Formula  Symmetry  Theory  Remark  Result  lab value
Rh₅MnY₂B₂ (110) surface  P4/mbm  DFT (r2SCAN)  -  surface energy γ 2.0 J m⁻²  -
HgMoO4  Cmcm  r²SCAN+U  -  bulk elastic modulus 18 GPa  -
Ti₃C (0001) surface  P3̄m1  DFT (PBEsol)  -  surface energy γ 1.9 J m⁻²  -
Pt₃Pa  P6₃/mmc  DFT (r2SCAN)  -  magnetization M 0.0 μB per atom  -
WSm₂BaON₄  I4/mcm  hybrid DFT (HSE06)  4f levels left out  computed minimum direct band gap 2.07 eV; computed band gap with SOC 2.07 eV  -
Sn₂Ir₂Sb (0001) surface  P6₃/mmc  DFT (r2SCAN)  -  E_vac − EF 4.0 eV  -
Sr₂N  R3̄m  r²SCAN+rVV10  -  mass per unit volume 3.57 g/cc; energy above the convex hull of competing phases -94 meV per atom; crystal binding energy relative to isolated atoms 3.62 eV per atom; N(EF) 0.29 per eV per atom  density = 3.547 g/cm³ (X-ray)
RuNi₂Ta (112) surface  P4₂/mmc  DFT (r2SCAN)  -  E_vac − EF 5.0 eV  -
CdAg₂GeSe₄  P4̄2m  r²SCAN+rVV10  -  mass per unit volume 5.71 g/cc; energy above the convex hull of competing phases 40 meV per atom; crystal binding energy relative to isolated atoms 3.13 eV per atom  -
Ti₈Hg₄Mg₈O₁₁  R3̄m  DFT (r2SCAN)  the magnetic order is undecided  magnetization M 0.0 μB per atom  -
NbFe₂Mn₆N₉  C2/m  DFT (r2SCAN)  -  shear modulus μ 111 GPa; E-modulus 278 GPa  -
V₂CeO₇  Pa3̄  r²SCAN+U  -  V/N 20 A^3/atom  -
PdRb₂Cs₂Te₂Cl₂  Cmcm  r²SCAN+rVV10  -  formation energy from the elements -1.6 eV per atom  -
Hg₂MgSe₂S (110) surface  Cmc2₁  r²SCAN+rVV10  -  surface energy γ 0.4 J m⁻²  -
AlCoCaSrO₅  P2₁2₁2₁  DFT (r2SCAN)  -  overpotential for the oxygen evolution reaction (OER) 0.72 V; Gibbs free energy change for converting adsorbed OH to adsorbed O 1.95 eV; ΔG(*OH) 0.32 eV; abs(ΔG_O* − ΔG_OH* − 1.6 eV) 0.35 eV  -
Y3PdAg  R3  DFT (r2SCAN)  -  formation energy from the elements -0.5 eV per atom  -